Calculated properties

Calculations on ZrPtSi in F-43m, cubic (using the TiPtSi cell parameters) with DFT (PBEsol) yield a calculated band gap of 1.58 eV.